Simulation summary

## surface reaction CH3OH_ads → CH2OH_ads + H_ads on Rh(211) with 9.4 × 10¹⁴ cm⁻² of preadsorbed CO, 1.07 nm² cell
harmonic transition-state theory on r²SCAN+rVV10//rev-vdW-DF2 results
remark: the same calculation in rev-vdW-DF2 missed its lab check on clean surfaces' barriers; the barrier may be far too high, as the path may not begin at the reactant's lowest pose; the slab's lower magnetic state isn't used
log10 of the forward rate coefficient in s⁻¹ at 200 °C: 4.1
log10 of the forward rate coefficient in s⁻¹ at 300 °C: 5.7
log10 of the forward rate coefficient in s⁻¹ at 400 °C: 6.8
log10 of the reverse reaction rate per site in s⁻¹ at unit coverages and 300 °C: 10.8